DFT results

| Formula | Case | Functional | Remark | Result |
|---|---|---|---|---|
| bare Cu(100) | reaction Ru(tmm)(CO)3 → Ru(tmm)(CO)2* + CO* (Ru(tmm)(CO)3 = tricarbonyl(trimethylenemethane)ruthenium) at a full inhibitor layer of butanethiol (bound by BuSH → C4H9S* + ½ H2; 5.9 per nm²), 1.01 nm² cell | r2SCAN+rVV10 | not checked against measurements; a product has no bond to the surface, and might desorb; a surface atom is drawn up, over an unknown barrier | ΔE_rxn (separated reactants → adsorbed products) 2.40 eV |
| amorphous HfO2 with 6.7 OH per nm² | (cyclopentadienyl)tris(dimethylamido)hafnium adsorbed on a full inhibitor layer of trimethoxy(phenyl)silane (bound by SiPh(OMe)3 + H* → SiC8H11O2* + CH4O; 2.5 per nm²), 1.19 nm² cell | ωB97M-V//r2SCAN+rVV10 | not checked against measurements; one patch of a glass that a learned potential made | molecular ΔE_ads (negative for binding) -0.91 eV |
| amorphous SiO2 surface with an OH density of 4.1 nm⁻² | reaction O-H* + RuCpEt(CO)2 → O-Ru(C5H5)(CO)2* + C2H6 (RuCpEt(CO)2 = dicarbonyl(cyclopentadienyl)(ethyl)ruthenium) at a full inhibitor layer of bis(dimethylamino)dimethylsilane (bound by SiMe2(NMe2)2 + H* → SiC4H12N* + C2H7N; 2.1 per nm²), less one molecule per cell,, at a gas pressure of 10 Pa, in a 1.45 nm² simulation cell | transition-state theory on rev-vdW-DF2//r2SCAN+rVV10 | not checked against measurements; one patch of a glass that a learned potential made; the reference layer relaxed to a lower form; the slab has a lower form; with estimated vibrations | base-10 logarithm of the per-site net rate in s⁻¹ at 150 °C, assuming no competing reactions -15.3; base-10 logarithm of the per-site net rate in s⁻¹ at 250 °C, assuming no competing reactions -12.7; base-10 logarithm of the per-site net rate in s⁻¹ at 350 °C, assuming no competing reactions -10.8 |
| clean W(110) | tetrakis(dimethylamido)hafnium adsorbed on a full inhibitor layer of CF3C2H4SH (bound by CF3C2H4SH → C3H4SF3* + ½ H2; 6.1 per nm²), 1.48 nm² surface unit cell | transition-state theory on optB88-vdW//r2SCAN+rVV10 | not checked against measurements; with estimated vibrations | lg(k_des/s⁻¹), molecular desorption, T = 150 °C 10.5; lg(k_des/s⁻¹), molecular desorption, T = 250 °C 12.2 |
| pristine TiN(100) | inhibitor layer of pinacolborane (bound by HBpin → HBpin*), 1.78 nm² surface unit cell | RPBE//r2SCAN+rVV10 | r2SCAN+rVV10 missed its lab check on layers' densities and losses; its electronic state is in doubt | saturation coverage, until sites run out or further molecules gain over 0.5 eV less than the first 2.2 molecules per nm² |
| clean Ru(0001) | reaction [C5H14NSi]* + Cu(hfac)2 → hfac* + [C5H14NSi]Cu(hfac)* (Cu(hfac)2 = bis(hexafluoroacetylacetonato)copper) at a full inhibitor layer of (dimethylamino)trimethylsilane (bound by SiMe3(NMe2) → SiC5H14N* + ½ H2; 1.9 per nm²), 1.57 nm² surface unit cell | rev-vdW-DF2//r2SCAN+rVV10 | not checked against measurements | ΔE_rxn (separated reactants → adsorbed products) -1.31 eV |